First-principles data

Formula & Space group & System & Theory & Remark & Mean electron effective mass [m_e] \\
\hline
carbon ditelluride & Pbcn & - & PBEsol+D3 & doubtful & 0.83 \\
ordered Na$_{0.5}$Li$_{0.5}$NbS$_2$ & P-3m1 & - & PBEsol & - & 0.55 \\
octasulfur monoxide & Pca2$_1$ & - & r2SCAN+D3(BJ) & - & 1.99 \\
sodium bismuth titanate & R3 & +2.4% biaxial strain in the (0001) plane, other dimensions held & r2SCAN & doubtful & 1.19 \\
NaAlSe$_2$ (sodium aluminum selenide) & I-42d & +0.8% uniaxial strain along [110] & SCAN+rVV10 & - & 0.24 \\
BaSiP$_2$O$_8$ & C2/m & - & r2SCAN & - & 0.53 \\
α-krypton difluoride & - & - & r2SCAN+rVV10 & - & 1.03 \\
MnCaNa$_2$P$_2$O$_8$ & P-3m1 & - & r2SCAN & - & 0.89 \\